When a Zn atom (bonded to 4 O at 1.86 to 2.08 Å) in amorphous InGaZnO4 (defect-free, quenched sample 4) is calculated with HSE06 on r2SCAN geometries (remark: such values missed their lab check; a learned potential made the glass), the ⁶⁷Zn quadrupolar coupling constant C_Q is -22.5 MHz.